| Formula | Space group | Case | Functional | Remark | Result |
|---|---|---|---|---|---|
| HfZrPtSe6 | Cm, monoclinic | isolated sheet, 1 layer | mBEEF | - | electron affinity (EA) 4.8 eV |
| In5PAs2Sb2 | Imm2, orthorhombic | (100) slab, 4.4 Å film | HSE06 hybrid DFT | - | electron affinity (EA) 3.4 eV |
| ST12 germanium | - | tungsten substitutional (WGe) (site 1 of 2), 1 in 48 | WC | doubtful: it includes the strain energy of another functional's geometry | energy of substitution 3.7 eV |
| LiAgAl2S4 | I-4, tetragonal | neutral aluminum-site vacancy (VAl) (site 2 of 2), 32-atom cell, from the pure elements | r²SCAN+D3(BJ) | - | formation enthalpy 7.0 eV |
| MgAg3Ga3 | R-3m, rhombohedral | (11-20) slab, 8.3 Å film | HSE06 hybrid DFT | - | computed E_gap 0.0 eV |
| 2H-ScCuO2 | P63/mmc | V substituting for Cu, 25% V | HSE06 hybrid DFT | doubtful: the moment doesn't fit the electron count, so bands are partly filled on this k-mesh | computed energy gap between occupied and unoccupied states 0.000 eV; net spin magnetic moment per cell 2.112 μB; maximum site-projected spin moment 1.912 μB |
| AuGaTe2 | I-42d, tetragonal | - | r2SCAN meta-GGA | - | GH 21.48 GPa; modulus of elasticity (Hill average) 56.90 GPa; elastic stiffness coefficient c11 73.35 GPa; elastic stiffness coefficient c12 45.04 GPa; elastic stiffness coefficient c13 44.95 GPa; elastic stiffness coefficient c33 69.65 GPa |
| YZn2Al2 | I4/mmm, tetragonal | indium at the aluminum position (InAl), 25% In | r²SCAN+SOC | - | density of electronic states g(E) within roughly 0.4 eV on either side of the Fermi level 0.250 states/eV per atom |
| InGa7P2As6 | P1, triclinic | neutral antisite gallium on the phosphorus sublattice (GaP) (site 2 of 2), 32-atom cell | DFT-LDA | - | computed energy gap between occupied and unoccupied states 0.000 eV |
| CuAgB2Se4 | I-4, tetragonal | - | DFT-LDA | - | ΔHf 0.0 eV per atom |
| Ga2AlN3 | Cc, monoclinic | carbon at the nitrogen position (CN) (site 2 of 3), 1 in 24 | CAM-B3LYP | - | computed energy gap between occupied and unoccupied states 4.094 eV; net spin magnetic moment per cell 1 μB; maximum site-projected spin moment 0.477 μB |
| CrMoAg6S8 | Amm2, orthorhombic | - | DFT (PBEsol) | - | mean Mo–neighbor distance (4 nearest neighbors) 2.221 angstrom |
| TiPdGe | P-62m, hexagonal | iron at the palladium position (FePd), 1 in 9 | r2SCAN meta-GGA | - | cell parameter a 6.575 angstrom; unit cell dimension c 3.700 angstrom; mean dopant-site bond length (CN = 4) 2.440 angstrom; lattice volume change on a per-atom basis -0.902 % |
| PtAgBi6 | R-3 | - | DFT (PBEsol) | - | elastic stiffness coefficient c33 61.85 GPa; elastic stiffness coefficient c44 21.47 GPa; Hill-averaged Poisson ratio 0.371; longitudinal sound velocity vl (polycrystalline) 2.676 km/s; aggregate shear-wave velocity VS 1.212 km/s; Debye temperature from elastic constants 134.4 K |
| ZrTiGe2O8 | Cmm2, orthorhombic | (010) slab, 9.8 Å film | HSE06 hybrid DFT | - | computed smallest direct gap 2.960 eV |
| IrIn3 | P42/mnm, tetragonal | germanium at the indium position (GeIn) (8-fold site), 1 in 24 | r2SCAN meta-GGA | - | cell parameter a 7.023 angstrom; unit cell dimension c 7.220 angstrom; mean dopant-site bond length (CN = 8) 2.912 angstrom; lattice volume change on a per-atom basis -0.962 % |
| MgTlO6I | P312, trigonal | - | mBJ | - | computed largest Eg near the Fermi energy 2.097 eV; computed energy gap between occupied and unoccupied states 2.097 eV |
| IrRhNi2Al4 | - | (11-20)-cut slab, about 8 Å thick ({110} on the underlying cubic axes) | r2SCAN meta-GGA | - | density of electronic states g(E) within roughly 0.2 eV on either side of the Fermi level 0.375 states/eV per atom |
| α-molybdic anhydride | Pnma, orthorhombic | iron at the molybdenum position (FeMo), 6.25% Fe | r²SCAN+rVV10 | doubtful: the cells may differ in a second way, such as a distortion that only some of them made, so their differences needn't come from the stated change | net spin magnetic moment per cell 4 μB; maximum site-projected spin moment 3.184 μB |
| HfZr3S4Se4 | P3 | As substituting for S (next to 1 Hf and 2 Zr), 1 in 12 | rMS-RPBEl | doubtful: it includes the strain energy of another functional's geometry | energy of substitution 2.5 eV |
| Sr2SeBr2 | - | Cl substituting for Br in a sheet, 1 in 14 | r²SCAN+D3(BJ) | doubtful | ionization potential 7.0 eV |
| bismuth oxyselenide (Bi2O2Se) | I4/mmm, tetragonal | niobium at the bismuth position (NbBi), 1 in 10 | r2SCAN meta-GGA | - | net spin magnetic moment per cell 1.926 μB |
| Heusler Rh2NiSn | - | (110) slab, 8.6 Å film | HSE06 hybrid DFT | - | density of electronic states g(E) within roughly 0.2 eV on either side of the Fermi level 0.307 states/eV per atom; spin polarisation near the Fermi level 7.86 %; maximum site-projected spin moment 1.375 μB |
| Au3Ag2In3 | C2/m | Pb substituting for In (next to 4 Ag and 6 Au), 1 in 9 | HSE06 hybrid DFT | doubtful: it includes the strain energy of another functional's geometry | energy of substitution 0.5 eV |